Computed values

clean Si(001)-2×1, calculated in a cell of four dimers, neutral C atom on Si's site, 1.18 nm² supercell
functional: r2SCAN+rVV10
change in the cell's outward dipole (with C in the second atomic layer, from the slab with C in the ninth atomic layer): -0.01 e Å

baddeleyite (zirconium oxide), vacancy-chlorine pair (VO–ClO), charge +2, spin 1/2, on the O site with 3 Zr at a mean 2.09 Å and the O site with 3 Zr at a mean 2.09 Å, about C1 symmetry, nucleus: Zr with 6 O at 2.03 to 2.28 Å, 3.48 Å from the atom with the most spin
functional: HSE06
remark: hardly checked against measurements for such a metal; much of the isotropic part may be the PAW potential's error; the isotropic part is numerically unsure by about 3 MHz; the orbital term is left out, and may be large; the isotropic part lacks core polarization
principal ⁹¹Zr hyperfine value (smallest in size): -39.5 MHz
principal ⁹¹Zr hyperfine value (middle in size): -47.1 MHz
principal ⁹¹Zr hyperfine value (largest in size): -76.1 MHz

a 3-atom Au cluster on hydroxylated monoclinic HfO2(-111), with 2.3 terminal OH and 2.3 bridging OH per nm², lowest form found, unreacted with the surface
functional: PBEsol
remark: the same calculation in r2SCAN+rVV10 missed its lab check
binding energy per atom against isolated adatoms (positive if bound): 1.17 eV
energy to detach one atom as an isolated adatom: 0.79 eV
energy per atom relative to the bulk metal: 1.54 eV
binding energy per atom against free atoms (positive if bound): 2.20 eV

Al atom adsorbed on Rh(211) at an Al precoverage of 5.6 nm⁻², surface cell area 1.78 nm²
functional: r2SCAN+rVV10//rev-vdW-DF2
remark: the same calculation in rev-vdW-DF2 missed its lab check on clean surfaces; the slab's lower magnetic state isn't used
formation energy (against Al(s)): -1.46 eV

gaseous SiF2(NEtMe), name: (ethylmethylamido)difluorosilicon
functional: binary-encounter-Bethe (BEB) theory on G0W0 levels//ωB97X-D3(BJ)
remark: not checked against measurements
electron energy at the peak of the ionization cross section: 84 eV

amorphous Ga-Zn oxide (Ga:Zn = 5:1), O atom (of those within 4 Å) whose 1s level changes most at an O vacancy holding one H (charge -1; with two electrons trapped on metals)
functional: HSE06 ΔSCF on r2SCAN geometries
remark: not checked against measurements; a learned potential made the glass; some sites include a lasting rearrangement of the glass
scatter (1σ) of the core-level O 1s binding-energy shift (over 27 sites): 0.49 eV

wurtzite gallium(III) nitride, vacancy-calcium pair (VGa–CaGa), spin-polarized, total moment 2 μB at charge state +2 and 1 μB at charge state +1
functional: r2SCAN
remark: the same atoms are lower as another defect; one charge would lose its carrier to a band
mass-weighted displacement ΔQ between the charge states (+2/+1): 1.88 amu^½ Å
largest displacement of an atom between the charge states (+2/+1): 0.19 Å

6-cation-layer rutile (P42/mnm) TiO$_{2}$(110) slab in vacuum, 2×1 cell, bare, 1 Hf_Ti per 38 Å² cell, dopants in the second cation layer
functional: r2SCAN+rVV10
remark: not checked against measurements; the k-mesh can miss a band edge
ionisation energy (face near the dopants): 7.88 eV
ionisation energy (far face): 7.61 eV
electron affinity (face near the dopants): 5.54 eV
electron affinity (far face): 5.26 eV
calculated band gap (counting any surface states): 2.3 eV

C-doped BP (F-43m, 6.25% of B sites substituted, 2.7×10²¹ cm⁻³), neutral dopants in a periodic supercell, undoped r2SCAN lattice parameters, without SOC
functional: LAK on r2SCAN geometries
remark: not checked against measurements
Fermi level above the conduction band edge (undoped host with as many electrons in rigid bands): 0.460 eV
density of states at the Fermi level (undoped host with as many electrons in rigid bands): 9.4e+21 per eV per cm³

amorphous Ga-Zn oxide (Ga:Zn = 1:2), O atom (bonded to 2 Ga and 2 Zn; 3.96 Å from the defect) at interstitial H (charge -1; as a hydroxyl; nearest metals Ga at 2.3 Å, Zn at 2.4 Å, Zn at 2.6 Å, Zn at 2.7 Å and Zn at 3.0 Å)
functional: LAK on r2SCAN geometries
remark: such values missed their lab check; a learned potential made the glass; metals trap two of the electrons, and in HSE06 such forms are almost never as stable as charge +1; includes a lasting rearrangement of the glass
quadrupole coupling C_Q of ¹⁷O: 2.89 MHz

amorphous In-Zn oxide (In:Zn = 2:1), O atom (bonded to 3 In and 1 Zn; 2.85 Å from the defect) at an O vacancy holding two H (charge +2; as one H on metal and a hydroxyl; the missing O was bonded to 2 In and 2 Zn; nearest metals Zn at 2.2 Å, In at 2.2 Å, Zn at 2.3 Å, In at 2.6 Å and In at 2.9 Å)
functional: HSE06 on r2SCAN geometries
remark: such values missed their lab check; a learned potential made the glass; includes a lasting rearrangement of the glass
quadrupole coupling C_Q of ¹⁷O: -4.06 MHz

low-density a-InGaZnO$_{4}$ model with ρ = 5.53 g·cm⁻³, Ga atom (with a share of the trapped electrons; neighbours O at 1.87, 1.90 and 1.93 Å; nearest metal In at 2.72 Å; 1.76 Å from the defect) at an O vacancy (charge 0; the missing O was bonded to 2 In and 2 Ga; nearest metals Ga at 1.8 Å, In at 1.9 Å, Ga at 2.4 Å, In at 2.6 Å and Ga at 3.4 Å)
functional: HSE06 ΔSCF on r2SCAN geometries
remark: not checked against measurements; a learned potential made the glass
core-level Ga 2p binding-energy shift (relative to its element's mean in the defect-free film): -0.97 eV

In-Ga-Zn oxide (amorphous, 3:1:1 metal atomic ratio), O atom (bonded to 3 In; 2.82 Å from the defect) at an O vacancy with one H 2.8 Å away (charge -1; as H on metal; the missing O was bonded to 3 In; the metals nearest to the vacant site are In at 1.6 Å, In at 1.8 Å, In at 2.3 Å, In at 3.2 Å and Ga at 3.6 Å)
functional: HSE06 on r2SCAN geometries
remark: such values missed their lab check; a learned potential made the glass; it may ionize in a larger cell; metals trap two of the electrons, and in HSE06 such forms are almost never as stable as charge +1
quadrupole coupling C_Q of ¹⁷O: 4.99 MHz

gas-phase ligand exchange CoCp2 + Al(CH3)3 → Co(CH3)Cp + Al(CH3)2Cp
functional: PBE0-D3(BJ)//ωB97X-D3(BJ)
remark: not checked against measurements
transition-state enthalpy at 298 K (relative to the separated reactants, quartet path, step 1 of 2): 14.2 kJ/mol

Si dangling bond (backed by two Si and one O) with added O near the interface of HfO2/SiO2 on Si(001), 0.6 Å deep in Si, interface 1, top SiO$_{2}$/Si(001) interface
functional: HSE06
remark: one site in one model; one charge is only metastable; a lower structure may be missing; the passivant also bonds to other atoms; the defect moves or rebonds away from this site; this method missed its lab check
transition level above valence band of Si (+1/0): 1.92 eV

gaseous ZnMe(dmp), name: (3-dimethylaminopropyl)(methyl)zinc
functional: binary-encounter-Bethe (BEB) theory on G0W0 levels//ωB97X-D3(BJ)
remark: not checked against measurements
electron-impact ionization rate coefficient (Maxwellian electrons, kT = 2 eV): 7e-16 m³/s
electron-impact ionization rate coefficient (Maxwellian electrons, kT = 3 eV): 5.1e-15 m³/s
electron-impact ionization rate coefficient (Maxwellian electrons, kT = 5 eV): 3.1e-14 m³/s
electron-impact ionization rate coefficient (Maxwellian electrons, kT = 10 eV): 1.6e-13 m³/s

C (space group Fd-3m), Re on C's site, charge +1, spin 1, about Td symmetry, nucleus: Re with 12 C at 1.85 to 2.59 Å, part of the defect and with the most spin
functional: PBEsol on HSE06 geometries
net spin on the atom (in its Voronoi cell): 1.338 electrons

α-cristobalite SiO$_{2}$(101) slab bearing 4.9 single silanols (≡Si-OH) per square nanometer of surface, band of the symmetric C-H stretch of CH3 bonded to N (6 modes per cell) at the reacting site after the step Ge-O-H* + Hf(NMe2)4 → Ge-O-Hf(NMe2)3* + HNMe2 (earlier: GeCl4 binds at O-H and loses Cl as HCl, then H2O replaces the grafted group's Cl with OH, releasing HCl (three times)), cell area 1.6 nm²
functional: r2SCAN+rVV10
remark: such values missed their lab check in r2SCAN+rVV10; the product may have lower forms
harmonic wavenumber (intensity-weighted mean): 2938 cm-1
anharmonic wavenumber (Morse estimate): 2806 cm-1
harmonic wavenumber with D in place of H: 2110 cm-1

In-Ga-Zn oxide (amorphous, 2:1:2 metal atomic ratio), In atom (bonded to 6 O; 3.02 Å from the defect) at interstitial H (charge -1; as H on metal; nearest metals Ga at 1.7 Å, In at 1.8 Å, Zn at 3.0 Å, In at 3.0 Å and Zn at 3.1 Å)
functional: r2SCAN
remark: such values missed their lab check, which had only other elements; a learned potential made the glass; usually not the lowest form at this charge; includes a lasting rearrangement of the glass
quadrupole coupling C_Q of ¹¹⁵In: -199 MHz
field-gradient asymmetry η: 0.40

indium gallium oxide (amorphous, 1 In per 1 Ga), O atom (bonded to 1 In and 2 Ga at 1.84 to 2.14 Å), quenched, defect-free, sample ID 8
functional: r2SCAN with semicore states
remark: such values missed their lab check; a learned potential made the glass
quadrupole coupling C_Q of ¹⁷O: 5.22 MHz

I-covered Si(111) at 11.7 I atoms/nm², starting from the clean (2×2) reconstruction with adatoms and rest atoms, 1.53 nm² surface cell
functional: r2SCAN+rVV10
remark: a rebuilt layer, which a real surface needn't reach
mean Bader charge before the modification (lifted surface Si bonded to 4 I of the added atoms): 0.13 e
mean Bader charge after the modification (lifted surface Si bonded to 4 I of the added atoms): 1.25 e

Co(CH$_{2}$CHCH$_{2}$)(CO)$_{3}$* → Co(CH$_{2}$CHCH)(CO)$_{3}$* + H* elementary reaction on Si-terminated CoSi$_{2}$ ((111) facet) with an H precoverage of 8.1 per nm², surface cell area 1.49 nm²
functional: rev-vdW-DF2
remark: this method missed its lab check on clean surfaces' barriers; the layer has a lower arrangement that the search missed; the barrier may be far too high, as the path may not begin at the reactant's lowest pose
activation barrier from the adsorbed reactant: 0.96 eV

bixbyite In2O3 (space group Ia-3), Ga on In's site next to N on O's site, charge +3, spin 1, on the In site with 6 O at a mean 2.19 Å, about C1 symmetry, nucleus: O with 1 N at 1.25 Å and 2 In at 2.44 to 2.48 Å, 1.25 Å from the atom with the most spin
functional: DD-PBE0 on HSE06 geometries
remark: the ground state is unsure
isotropic ¹⁷O hyperfine coupling a: -26.6 MHz
axial ¹⁷O hyperfine coupling b (A∥ = a + 2b): 28.1 MHz
quadrupole coupling eQVzz/h of ¹⁷O: -6.90 MHz
net spin on the atom (in its Voronoi cell): 0.615 electrons

added La atom in a-Na$_{2}$Si$_{2}$O$_{5}$, averaged over the lowest-energy site in each cell
functional: DD-PBE0 on r2SCAN geometries
remark: not checked against measurements; a learned potential made the glass; a charge between them is left out, as it didn't stay on the guest
transition level above valence band (+3/+1): 5.59 eV

gaseous Al(NMe2)3, name: tris(dimethylamido)aluminium
functional: binary-encounter-Bethe (BEB) theory on Hartree-Fock orbitals with an ωB97M-V threshold
remark: this method missed its lab check
peak total electron-impact ionization cross section: 26.4 Å²

bare Ag(111), ordered monolayer of the phosphonic acid C6H7O3P (R-PO(OH)2 → RPO3* + H2, R = phenyl), 4.63 molecules per nm², 2 per cell
functional: r2SCAN+rVV10 on rev-vdW-DF2 geometries
remark: not checked against measurements
reaction energy per molecule (from the uncoated surface and the gas, negative if favourable): -0.34 eV
work function of the uncoated surface: 4.53 eV

zinc-blende Si$_{0.5}$Ge$_{0.5}$ (space group F-43m), vacancy-tin pair (VSi–SnGe), an ordered alloy, charge 0, spin 1, about C3v symmetry, nucleus: Ge with 4 Si at 2.40 to 2.44 Å, 4.04 Å from the atom with the most spin, mean of 3 alike
functional: HSE06
remark: the ground state is unsure; probably depends on the cell's size; the isotropic part lacks core polarization
principal ⁷³Ge hyperfine value (smallest in size): -1.82 MHz
principal ⁷³Ge hyperfine value (middle in size): -1.90 MHz
principal ⁷³Ge hyperfine value (largest in size): -3.86 MHz

HCOO on EtCp-precovered Ir(111) (1.9 EtCp/nm²), surface cell area 1.61 nm²
functional: rev-vdW-DF2
shortest bond from adsorbate O to surface Ir: 2.15 Å
O-C bond length within the adsorbate: 1.27 Å
C-H bond length within the adsorbate: 1.11 Å

indium gallium oxide (amorphous, 1 In per 2 Ga), 13 O atoms (those within 4 Å of the defect) at interstitial H (charge -1; as H on metal; nearest metals In at 1.8 Å, Ga at 1.9 Å, Ga at 2.6 Å, In at 2.7 Å and Ga at 3.2 Å)
functional: r2SCAN
remark: not checked against measurements; a learned potential made the glass; usually not the lowest form at this charge; without the cell's charged background, about 0.2 eV higher per unit of positive charge
mean initial-state O 1s binding-energy shift (relative to the same atoms without the defect): -0.15 eV

reaction Mo(CH2CHCH2)Cp(CO)2* → Mo(cyclo[CCHCHCHCH])(CH2CHCH2)(CO)2* + H* on Mo(321) precovered with 1.8 CH2CHCH2 per nm², surface cell area 1.67 nm²
functional: r2SCAN+rVV10//rev-vdW-DF2
remark: the same calculation in rev-vdW-DF2 missed its lab check on clean surfaces' barriers; the layer rearranges into a higher form than its reference, and a lower one may exist; an adsorbate's ring lies on the surface, and has nearly left its metal; the search may have missed a lower arrangement of the layer
activation barrier from the adsorbed reactant: 0.97 eV

reaction Ru(CH2CHCHCH2)(PhEt)* → Ru(PhEt)* + CH2CHCHCH2* on Ru(0001) precovered with 7.5 CO per nm², 1.59 nm² cell, PhEt: ethylbenzene
functional: rev-vdW-DF2
remark: this method missed its lab check on clean surfaces' barriers; a lower path may have been missed; only an estimate, as no saddle converged
energy of the transition state relative to the gas-phase reactant: -0.27 eV

gas-phase dissociative electron attachment e⁻ + As(NEtMe)2(OH) → As(NEtMe)2⁻ + OH
functional: r2SCAN-D4//ωB97X-D3(BJ)
remark: not checked against measurements
thermochemical threshold energy at 0 K: 2.73 eV